r2SCAN+rVV10 predicts that the etch step (*Si)2(*SiF)Si• + CF4(g) → (*Si)2(*SiF)SiF + CF3(g) (the dangling bond taking F from CF4) on (2×1)-reconstructed Si(100) carrying one F on every dimer atom (surface area of 1.18 nm² per cell) has a zero-point correction to the activation barrier (from the adsorbed state) of -0.06 eV, a zero-point correction to the transition-state energy (relative to the separated reactants) of -0.05 eV, a zero-point correction to the adsorption energy before reaction of 0.02 eV and a zero-point correction to the reaction energy (from the separated reactants to the separated products) of -0.05 eV.